DFT results

crystal, space group, system, theory, remark, quadrupole coupling eQVzz/h of ⁴⁷Ti [MHz]
rutile O2Ti, -, "complex of O-site F and O-site F, charge 0, spin 1, about C2 symmetry, nucleus: Ti with 6 O at 1.91 to 2.00 Å, 3.56 Å from the atom with the most spin, mean of 2 alike", r²SCAN on HSE06 geometries, not checked against measurements, -14.0
monoclinic Ga2O3, -, "Ga-site Ti, charge 0, spin 1/2, on the Ga site with 6 O at a mean 2.00 Å, about Cs symmetry, nucleus: Ti with 6 O at 1.96 to 2.14 Å, part of the defect and with the most spin", r²SCAN on HSE06 geometries, not checked against measurements, 32.8
monoclinic HfO2, P21/c, "Lu on Hf's site next to Ti on Hf's site, charge +1, spin 1, about C1 symmetry, nucleus: Ti with 7 O at 1.82 to 2.22 Å, part of the defect, 2.08 Å from the atom with the most spin", r²SCAN on HSE06 geometries, not checked against measurements, 24.2
tetragonal SrTiO3, I4/mcm, "Au on Ti's site, charge 0, spin 1/2, about C1 symmetry, nucleus: Ti with 6 O at 1.83 to 2.02 Å, 3.95 Å from the atom with the most spin", PBEsol on HSE06 geometries, not checked against measurements; this charge is never the stable one; some of the distortion may be the host's own, -18.1